Calculated properties

formula; system; method; remark; result
H-terminated diamond(111), one H per top-layer C atom; "etch step (*C)2CH2 → the surface without it + CH2(g) (CH2 leaving; once the site has reacted with 1 H2), computational cell spanning 0.88 nm² in the surface plane"; transition-state theory on rev-vdW-DF2//r2SCAN+rVV10; "r2SCAN+rVV10 missed its lab check on barriers; a spin crossing wasn't calculated; the path was followed in a higher electronic state"; "log10(k/s⁻¹) for barrier crossing at 25 °C -49.0; log10(k/s⁻¹) for barrier crossing at 250 °C -21.5; log10(k/s⁻¹) for barrier crossing at 600 °C -6.6"
β-Si3N4(0001) with 6.0 NH and 6.0 Si-H per nm²; etch step (*N)2(*NH)SiH + HF(g) + H2O(g) → (*N)2SiHF···*NH2 + H2O(g) (HF adding across the Si-N back bond (to *NH), with H2O as the proton's relay), computational cell spanning 1.50 nm² in the surface plane; transition-state theory on HSE06-D3(BJ)//r2SCAN+rVV10 with a CCSD(T) cluster correction; "r2SCAN+rVV10 missed its lab check on barriers; a lower path may exist"; "log₁₀ of the surface reaction rate constant k (s⁻¹) from the adsorbed state at 25 °C -10.9; log₁₀ of the surface reaction rate constant k (s⁻¹) from the adsorbed state at 250 °C -1.5; log₁₀ of the surface reaction rate constant k (s⁻¹) from the adsorbed state at 600 °C 3.4"
SiO2(101) (α-cristobalite, 4.9 single silanols/nm²); "reaction O-AlMeCl* + N2O → O-AlCl(OMe)* + N2 (oxidant's insertion; following O-H* + AlMe2Cl → O-AlMeCl* + CH4; the grafted Al is bonded to one O and one OH of the surface), calculated in a cell of 1.63 square nanometers"; transition-state theory on rev-vdW-DF2//r2SCAN+rVV10; not checked against measurements; "log10 k for the surface reaction of the adsorbed reactant (k in s⁻¹, 300 °C) -1.3; log10 k for the surface reaction of the adsorbed reactant (k in s⁻¹, 400 °C) 0.8"
(110)-oriented GaP surface, otherwise free of adsorbates; "reaction Al(CH3)2* → AlCH3* + CH3* (decomposition of an adsorbed fragment; the group's CH3 moves to a surface Ga atom that is bonded to its site, and its Al atom bonds to a surface P atom that is two bonds from its site) at two bonded surface atoms (Ga-CH3 and P-Al(CH3)2), calculated in a cell of 1.25 square nanometers"; transition-state theory on rev-vdW-DF2//r2SCAN+rVV10; "r2SCAN+rVV10 missed its lab check on barriers; the surface rearranged as it relaxed"; "log₁₀ of the barrier-crossing rate constant (s⁻¹) starting from the initial state at 400 °C 9.7; log₁₀ of the barrier-crossing rate constant (s⁻¹) starting from the initial state at 550 °C 10.2; log₁₀ of the barrier-crossing rate constant (s⁻¹) starting from the initial state at 700 °C 10.6"
otherwise clean (10-10)-oriented InN surface; "reaction In(CH3)2* → InCH3* + CH3* (decomposition of an adsorbed fragment; the group's CH3 moves to a surface In atom that is three or more bonds from its site, and its In atom bonds to a surface N atom that is two bonds from its site) at two bonded surface atoms (In-H and N-In(CH3)2), cell cross-section 1.61 nm² parallel to the surface"; transition-state theory on HSE06-D3(BJ)//r2SCAN+rVV10; "r2SCAN+rVV10 missed its lab check on barriers; the surface rearranged as it relaxed"; "common logarithm of the rate constant in s⁻¹ for going from the path's initial state over the barrier at 400 °C 10.6; common logarithm of the rate constant in s⁻¹ for going from the path's initial state over the barrier at 550 °C 10.9; common logarithm of the rate constant in s⁻¹ for going from the path's initial state over the barrier at 700 °C 11.1"
OH-Si(111) (every atop Si site bearing one OH); etch step (*Si)3Si(OH) + HF(g) + H2O(g) → (*Si)3SiF + H2O(g) + H2O(g) (HF replacing OH, with H2O as the proton's relay), computational cell spanning 1.15 nm² in the surface plane; transition-state theory on RPBE//r2SCAN+rVV10; "r2SCAN+rVV10 missed its lab check on barriers; a higher saddle may lie on the way"; "log₁₀ of the surface reaction rate constant k (s⁻¹) from the adsorbed state at 25 °C -6.6; log₁₀ of the surface reaction rate constant k (s⁻¹) from the adsorbed state at 250 °C 1.7; log₁₀ of the surface reaction rate constant k (s⁻¹) from the adsorbed state at 600 °C 6.1"
clean wurtzite ZnO(10-10) surface; "reaction InMe2* → InMe* + Me* (further dissociation; following InMe3 → InMe2* + Me*; the grafted In is bonded to two O of the surface), cell cross-section 1.34 nm² parallel to the surface"; transition-state theory on rev-vdW-DF2//r2SCAN+rVV10; not checked against measurements; "log10 of the rate constant in s⁻¹ at 100 °C 5.7; log10 of the rate constant in s⁻¹ at 200 °C 7.4; log10 of the rate constant in s⁻¹ at 300 °C 8.5; log10 of the rate constant in s⁻¹ at 400 °C 9.3"
(0001) surface of α-Al2O3, hydroxylated with 15.3 bridging OH per nm²; "reaction O-H* + O-Si(OH)3* → (O)2Si(OH)2* + H2O (condensation; following O-H* + SiCl4 → O-SiCl3* + HCl and then O-SiCl3* + H2O → O-SiCl2(OH)* + HCl and then O-SiCl2(OH)* + H2O → O-SiCl(OH)2* + HCl and then O-SiCl(OH)2* + H2O → O-Si(OH)3* + HCl; the grafted Si is bonded to one O of the surface), calculated in a cell of 1.37 square nanometers"; transition-state theory on r2SCAN+rVV10; not checked against measurements; "log₁₀(k/s⁻¹) for barrier crossing at 100 °C -4.5; log₁₀(k/s⁻¹) for barrier crossing at 200 °C -0.8; log₁₀(k/s⁻¹) for barrier crossing at 300 °C 1.6; log₁₀(k/s⁻¹) for barrier crossing at 400 °C 3.3"
hydroxylated anatase TiO2(001) with 4.7×10¹⁴ cm⁻² terminal OH groups; reaction OH* + N2H4 → NHNH2* + H2O (surface group's replacement), cell cross-section 1.28 nm² parallel to the surface; transition-state theory on ωB97M-V//r2SCAN+rVV10; "not checked against measurements; a barrierless path may exist; the products lie above the transition state"; "log10 k (s⁻¹) for barrier crossing from the adsorbed state, 300 °C 6.5; log10 k (s⁻¹) for barrier crossing from the adsorbed state, 400 °C 7.5"
hydroxylated monoclinic HfO2(-111) with 2.3 terminal and 2.3 bridging OH/nm²; "reaction O-H* + O-Ti(OiPr)3* → (O)2Ti(OiPr)2* + iPrOH (later ligand exchange; following O-H* + Ti(OiPr)4 → O-Ti(OiPr)3* + iPrOH; the grafted Ti is bonded to two O of the surface), cell cross-section 1.31 nm² parallel to the surface"; transition-state theory on ωB97M-V//r2SCAN+rVV10; "r2SCAN+rVV10 missed its lab check on barriers; a higher saddle may lie on the way; a lower path may exist; the products lie above the transition state"; "log10 of the rate constant in s⁻¹ at 100 °C -7.5; log10 of the rate constant in s⁻¹ at 200 °C -3.3; log10 of the rate constant in s⁻¹ at 300 °C -0.5; log10 of the rate constant in s⁻¹ at 400 °C 1.4"
Ta(110) with 0.8 Cl/nm² on the terrace; etch step *Ta + *Cl → TaCl(g) (the Ta is an adatom, and takes Cl from the terrace), simulation cell with a 1.23 nm² cross-section parallel to the surface; transition-state theory on rev-vdW-DF2//r2SCAN+rVV10; "not checked against measurements; a higher saddle may lie on the way; its electronic state is in doubt; the products lie above the transition state"; "log10 of the rate constant for crossing the barrier (in s⁻¹) at 25 °C 1.3; log10 of the rate constant for crossing the barrier (in s⁻¹) at 250 °C 6.3; log10 of the rate constant for crossing the barrier (in s⁻¹) at 600 °C 9.0"
clean Ge(111)-2×2 with adatoms; "reaction B(CH3)3(g) → B(CH3)2* + CH3* (dissociative adsorption; B(CH3)2 goes to the Ge rest atom and CH3 to the Ge adatom) at an adatom and the nearest rest atom (bare Ge and bare Ge), 1.66 nm² cell"; transition-state theory on HSE06-D3(BJ)//r2SCAN+rVV10; r2SCAN+rVV10 missed its lab check on barriers; "log10 k (s⁻¹) for barrier crossing from the adsorbed state, 300 °C 4.6; log10 k (s⁻¹) for barrier crossing from the adsorbed state, 400 °C 5.8; log10 k (s⁻¹) for barrier crossing from the adsorbed state, 500 °C 6.8"
clean GaP (110); reaction Be (adatom) + Ga (top layer) → Be (top layer) + Ga (adatom) (an adatom's exchange into the top layer), cell cross-section 1.25 nm² parallel to the surface; transition-state theory on r2SCAN+rVV10; not checked against measurements; "log10 of the rate constant in s⁻¹ at 400 °C 9.5; log10 of the rate constant in s⁻¹ at 550 °C 10.1; log10 of the rate constant in s⁻¹ at 700 °C 10.5"
(0001) LaF3; ligand transfer F* + SiHCl3 → Cl* + SiHFCl2, which hands Cl to a top La atom (originally bonded to 9 F), simulation cell with a 1.33 nm² cross-section parallel to the surface; transition-state theory on HSE06-D3(BJ)//r2SCAN+rVV10; "r2SCAN+rVV10 missed its lab check on barriers; a higher saddle may lie on the way; other bonds change too"; "log10 k (k in s⁻¹) at 150 °C, starting from the adsorbed state 10.9; log10 k (k in s⁻¹) at 250 °C, starting from the adsorbed state 11.2; log10 k (k in s⁻¹) at 350 °C, starting from the adsorbed state 11.5"
β2(2×4) GaAs (001) slab with an otherwise bare surface; "reaction Al(CH3)2* → AlCH3* + CH3* (decomposition of an adsorbed fragment; the group's CH3 moves to a surface Ga atom that is two bonds from its site, and its Al atom bonds to a surface As atom that is bonded to its site) at a threefold atom at the trench's edge and the dimer atom that it bears (Ga-CH3 and As-Al(CH3)2), cell cross-section 2.55 nm² parallel to the surface"; transition-state theory on rev-vdW-DF2//r2SCAN+rVV10; "r2SCAN+rVV10 missed its lab check on barriers; the surface rearranged as it relaxed"; "log10 of the rate constant in s⁻¹ at 400 °C 3.7; log10 of the rate constant in s⁻¹ at 550 °C 5.3; log10 of the rate constant in s⁻¹ at 700 °C 6.3"
β-ZrF4(-111); ligand transfer F* + Zn(C2H5)2 → C2H5* + ZnF(C2H5), which hands C2H5 to a top Zr atom (originally bonded to 6 F), 1.80 nm² cell; transition-state theory on rev-vdW-DF2//r2SCAN+rVV10; "r2SCAN+rVV10 missed its lab check on barriers; a lower path may exist; the products lie above the transition state"; "log10 k (k in s⁻¹) at 150 °C, starting from the adsorbed state 4.8; log10 k (k in s⁻¹) at 250 °C, starting from the adsorbed state 5.9; log10 k (k in s⁻¹) at 350 °C, starting from the adsorbed state 6.7"
otherwise clean (110)-oriented InAs surface; "reaction Al(CH3)2* → AlCH3* + CH3* (decomposition of an adsorbed fragment; the group's CH3 moves to a surface In atom that is bonded to its site, and its Al atom bonds to a surface As atom that is two bonds from its site) at two bonded surface atoms (In-CH3 and As-Al(CH3)2), cell cross-section 1.57 nm² parallel to the surface"; transition-state theory on rev-vdW-DF2//r2SCAN+rVV10; "r2SCAN+rVV10 missed its lab check on barriers; the surface rearranged as it relaxed"; "common logarithm of the rate constant in s⁻¹ for going from the path's initial state over the barrier at 400 °C 6.1; common logarithm of the rate constant in s⁻¹ for going from the path's initial state over the barrier at 550 °C 7.3; common logarithm of the rate constant in s⁻¹ for going from the path's initial state over the barrier at 700 °C 8.1"
otherwise Cl-covered Ge(001)-2×1; reaction CH3* + H* → CH4(g) (recombinative desorption) at the two atoms of one dimer (Ge-CH3 and Sn-H), 2.56 nm² cell; transition-state theory on HSE06-D3(BJ)//r2SCAN+rVV10; "r2SCAN+rVV10 missed its lab check on barriers; the surface rearranged as it relaxed"; "log10 of the rate constant in s⁻¹ at 300 °C -3.5; log10 of the rate constant in s⁻¹ at 400 °C -1.0; log10 of the rate constant in s⁻¹ at 500 °C 0.9"
(010)-oriented β-Ga2O3 with a hydroxylated surface, 5.8 terminal and 5.8 bridge-bonded OH per nm²; reaction OH* + phenol → OPh* + H2O (surface group's replacement), cell cross-section 1.37 nm² parallel to the surface; transition-state theory on r2SCAN+rVV10; "not checked against measurements; the barrier may be largely the molecule's release from another site; the products lie above the transition state"; "log10 k (s⁻¹) for barrier crossing from the adsorbed state, 100 °C 6.1; log10 k (s⁻¹) for barrier crossing from the adsorbed state, 200 °C 7.5; log10 k (s⁻¹) for barrier crossing from the adsorbed state, 300 °C 8.5; log10 k (s⁻¹) for barrier crossing from the adsorbed state, 400 °C 9.1"
uncovered Cu(111) surface; reaction N2H4 → NH2* + NH2* (dissociative adsorption), cell cross-section 0.88 nm² parallel to the surface; transition-state theory on rev-vdW-DF2//r2SCAN+rVV10; r2SCAN+rVV10 missed its lab check on barriers; "log10 k (s⁻¹) for barrier crossing from the adsorbed state, 300 °C 7.4; log10 k (s⁻¹) for barrier crossing from the adsorbed state, 400 °C 8.4"
amorphous InGaZnO4 with a surface OH concentration of 6.9 per nm²; "reaction O-Zr(C5H5)(NMe2)2* + H2O → O-Zr(C5H5)(NMe2)(OH)* + HNMe2 (co-reactant's ligand exchange; following O-H* + ZrCp(NMe2)3 → O-Zr(C5H5)(NMe2)2* + HNMe2; the grafted Zr is bonded to two O of the surface), cell cross-section 1.16 nm² parallel to the surface"; transition-state theory on rev-vdW-DF2//r2SCAN+rVV10; "r2SCAN+rVV10 missed its lab check on barriers; a higher saddle may lie on the way; a lower path may exist; one patch of a glass that a learned potential made; the products lie above the transition state; the saddle may be that of another motion"; "log10 k (s⁻¹) for barrier crossing from the adsorbed state, 300 °C 7.1; log10 k (s⁻¹) for barrier crossing from the adsorbed state, 400 °C 8.0"
La2O3 (0001) (hexagonal, hydroxylated, 10.0 OH/nm²); "reaction O-H* + O-AlMe(OiPr)* → (O)2Al(OiPr)* + CH4 (later ligand exchange; following O-H* + AlMe2(OiPr) → O-AlMe(OiPr)* + CH4; the grafted Al is bonded to one O and one OH of the surface), cell cross-section 1.20 nm² parallel to the surface"; transition-state theory on HSE06-D3(BJ)//r2SCAN+rVV10; "r2SCAN+rVV10 missed its lab check on barriers; may be largely strain"; "log10 of the rate constant in s⁻¹ at 100 °C -6.0; log10 of the rate constant in s⁻¹ at 200 °C -2.0; log10 of the rate constant in s⁻¹ at 300 °C 0.6; log10 of the rate constant in s⁻¹ at 400 °C 2.4"
otherwise clean AlSb(110); reaction CH3* + H* → CH4(g) (recombinative desorption) at two bonded surface atoms (Al-CH3 and Sb-H), 1.61 nm² cell; transition-state theory on r2SCAN+rVV10; this method missed its lab check on barriers; "log10 of the rate constant in s⁻¹ at 400 °C 3.9; log10 of the rate constant in s⁻¹ at 550 °C 5.5; log10 of the rate constant in s⁻¹ at 700 °C 6.6"
bare Al(111); "reaction ZnEt* → Zn* + Et* (further dissociation; following ZnEt2 → ZnEt* + Et*; the grafted Zn is bonded to three Al of the surface), 1.10 nm² cell"; transition-state theory on rev-vdW-DF2//r2SCAN+rVV10; not checked against measurements; "log10 of the rate constant in s⁻¹ at 100 °C 4.4; log10 of the rate constant in s⁻¹ at 200 °C 6.1; log10 of the rate constant in s⁻¹ at 300 °C 7.2; log10 of the rate constant in s⁻¹ at 400 °C 7.9"